First-principles data

* RhCu2Zn4 in I4/mmm, No. 139: PET-OMat-S (machine-learned potential) bulk modulus K 110 GPa
* Ba2BN2I in R-3m, No. 166: DFT (PBEsol) bulk modulus K 41 GPa
* Sc2SeS2 in Fdd2, No. 43: r2SCAN meta-GGA bulk modulus K 58 GPa
* Nb3Mo2Pd in P4/mmm: PET-MAD-S 1.6 (machine-learned potential) bulk modulus K 175 GPa
* CuTlGeS4 in I-4, No. 82: r2SCAN meta-GGA bulk modulus K 39 GPa
* Ca4CuZn in P4/mmm, No. 123: DFT (PBEsol) bulk modulus K 28 GPa
* CsNO2 in Imm2, No. 44: AM05 (remark: doubtful: the cell is unstable against strain in DFT) bulk modulus K 18 GPa
* MoAu5 in Cmmm, No. 65: EAM (force field) (remark: not the ground state) bulk modulus K 157 GPa
* Al2NP in R3m, No. 160: SevenNet-l3i5 (machine-learned potential) bulk modulus K 99 GPa
* Cu2S3 in Fdd2, No. 43: DFT (PBEsol) bulk modulus K 86 GPa
* YZn2Al in R-3m, No. 166: PET-MAD-S 1.6 (machine-learned potential) bulk modulus K 76 GPa
* ScTiCu4ZnAl in P4/mmm, No. 123: DFT (PBEsol) bulk modulus K 130 GPa
* Mg2Mn2Ti in I4/mmm, No. 139: MACE-MPA-0 (machine-learned potential) bulk modulus K 52 GPa
* Sb4O7 in P-1, No. 2: MACE-MPA-0+D3(BJ) (machine-learned potential) bulk modulus K 59 GPa
* Ca2WO5 in C2/c, No. 15: HSE06 hybrid DFT bulk modulus K 96 GPa
* SrFe2Sb2 in P-3m1, No. 164: PET-OMat-S (machine-learned potential) bulk modulus K 47 GPa
* BaPdZn2 in R-3m: PET-OMAD-S (machine-learned potential) bulk modulus K 50 GPa
* Zr6PtAl2 in P-62m, No. 189: DFT (PBEsol) bulk modulus K 115 GPa
* MgGe2 in R-3m: DFT (PBEsol) bulk modulus K 56 GPa
* Mg7Se2Te5 in R3m: PET-MAD-S 1.6 (machine-learned potential) bulk modulus K 38 GPa
* BaPt2In in R-3m, No. 166: HSE06 hybrid DFT bulk modulus K 62 GPa
* V2CuPd5 in I4/mmm, No. 139: SevenNet-0 (machine-learned potential) bulk modulus K 162 GPa
* TaPtCu in P-6m2, No. 187: DFT (PBEsol) bulk modulus K 244 GPa
* Bi4SSe3Te2 in R3m, No. 160: MACE-MPA-0+D3(BJ) (machine-learned potential) bulk modulus K 36 GPa
* HfGeP in P4/nmm: PET-MAD-S 1.6 (machine-learned potential) bulk modulus K 115 GPa
* Cd7S2Se3Te2 in R3m, No. 160: PET-MAD-S 1.6+D3(BJ) (machine-learned potential) bulk modulus K 49 GPa
* WCo in P4/mmm, No. 123: r2SCAN meta-GGA bulk modulus K 305 GPa
* ZrIn2Ga in I4/mmm: HSE06 hybrid DFT bulk modulus K 93 GPa
* AlZrZn2 in P4/mmm: PET-MAD-S 1.6 (machine-learned potential) (remark: doubtful: it relaxed to a cell whose proportions differ from the given one's by over 8%) bulk modulus K 100 GPa
* MgTiZnGa in Pmmm: DFT (PBEsol) bulk modulus K 94 GPa
* GaAlSb2 in P2/m, No. 10: PET-OMAD-S (machine-learned potential) bulk modulus K 46 GPa
* ZnCdAs2O7 in Cc: DFT (PBEsol) bulk modulus K 95 GPa